HSE12s predicts that a (10-10)-oriented Cl6 Li1 Rb2 Ti1 surface (P-3m1) (d_slab = 12.1 Å) has a conduction band minimum below the vacuum level of 2.44 eV.
DFT-HSE06 predicts that a (11-20)-oriented Co1 La2 O6 Rh1 surface (R-3) (d_slab = 5.6 Å) has a valence band maximum below the vacuum level of 5.87 eV.
DFT-HSE06 predicts that a (11-20)-oriented Au6 Ba2 Ga1 Zn1 surface (R-3m) (d_slab = 10.3 Å) (remark: doubtful) has a density of states N(E) averaged over approximately E_F ± 0.2 eV of 0.366 states/eV per atom.
SevenNet-0 (machine-learned potential) gives lithium on the zinc site in Gd2 O4 Zn1 (C2/m) (1 of 4 replaced) a substitution energy E_sub of -0.46 eV.
DFT-PBEsol predicts that a (1 1 0)-oriented Ba1 Ge1 P2 surface (I-42d) (d_slab = 15.2 Å) has a valence band maximum below the vacuum level of 3.85 eV.
r2SCAN+rVV10 gives Co1 I4 Rb2 (P2_1/m) a largest on-site spin moment of 2.490 μ_B.
rev-vdW-DF2 gives a (1 0 0)-oriented Au5 Mg1 Sr1 surface (I-4m2) (d_slab = 10.7 Å) an E_vac − E_F of 4.69 eV.
DFT-HSE06 predicts that lanthanum on the scandium site in Cu2 O4 Sc1 (C2/c) (1 of 4 replaced) has a density of states N(E) averaged over approximately E_F ± 0.4 eV of 0.000 states/eV per atom, a cell spin magnetic moment of 4 μ_B and a largest on-site spin moment of 0.706 μ_B.
r2SCAN+SOC gives the (0001) surface of Mg4IrCu2 (R-3m) (7.0 Å film) a density of states N(E) averaged over approximately E_F ± 0.2 eV of 0.584 states/eV per atom.
SG4 predicts that C2 N1 Ti9 Zn3 (P-3m1) has a density of states N(E) averaged over approximately E_F ± 0.4 eV of 0.639 states/eV per atom.
r2SCAN+D3(BJ) gives a sheet of InAlS2Se (Cmc21) (1 layer) a valence band maximum below the vacuum level of 7.03 eV.
EAM (force field) gives Co2 Ni1 Pd2 Pt7 (I4mm) a Debye temperature (elastic) of 275.8 K.
r2SCAN+rVV10 predicts that a (10-10)-oriented C1 Co1 Zr1 surface (P-62m) (d_slab = 15.4 Å) has a density of states N(E) averaged over approximately E_F ± 0.2 eV of 0.237 states/eV per atom, a DOS spin polarization near E_F of -10.39 % and a largest on-site spin moment of 1.587 μ_B.
DFT-HSE06 gives Ag1 As1 In2 S2 (I-4m2) a calculated largest eigenvalue gap in the neighborhood of the Fermi level of 0.799 eV and a calculated highest occupied to lowest unoccupied eigenvalue gap of 0.799 eV.
DFT-HSE06 gives a neutral P vacancy (site 2 of 3) in Ga8P5Sb3 (R3) (32-atom cell, from the pure elements) (remark: doubtful: it includes the strain energy of another functional's geometry) an E_form of 1.73 eV.
DFT-r2SCAN predicts that a (1 0 1)-oriented palladium monosulfide surface (P4_2/mmc) (d_slab = 6.0 Å) has a mean nearest-neighbour (NN) spacing of 2.301 Å, an extent of the slab's atomic coordinates along the surface normal of 3.990 Å and a minimum nearest-neighbour distance of 2.281 Å.
AM05 gives Ag2 Au1 Rb1 Se2 (C2/m) an E_f of -0.41 eV atom⁻¹.
DFT-PBEsol gives palladium on the rhodium site in Co1 Hf1 In1 Rh1 (I-4m2) (1 of 8 replaced) a lattice parameter along the a axis of 4.465 Å, a lattice parameter c of 6.299 Å, a mean dopant-site bond length (CN = 8) of 2.744 Å and a relative change in mean atomic volume of 0.324 %.
DFT-r2SCAN gives arsenic on the tellurium site (site 2 of 3) in Si1 Sn1 Te3 (P-1) (1 of 18 replaced) a calculated highest occupied to lowest unoccupied eigenvalue gap of 0.000 eV.
HLE17 gives Ba4Cu4TeSSe4 (P-1) a calculated band gap E_g of 1.80 eV.
DFT-HSE06 predicts that a (1 0 0)-oriented B2 Co1 Mo2 surface (Immm) (d_slab = 6.3 Å) has a calculated band gap E_g of 0.00 eV.
DFT-PBEsol predicts that a (0 1 0)-oriented As1 Cs2 Tl1 surface (P2_1/m) (d_slab = 9.9 Å) has a conduction band minimum below the vacuum level of 1.92 eV.
PET-OMAD-S (machine-learned potential) predicts that a (0 0 1)-oriented Ge1 Sb1 Y2 surface (Cmcm) (d_slab = 4.1 Å) has a surface energy of 1.00 J m-2.
r2SCAN+rVV10 predicts that Fe substituting for Ir in half-Heusler ZrIrAs (F-43m) (1 in 8) has a cell spin magnetic moment of 1 μ_B and a largest on-site spin moment of 1.352 μ_B.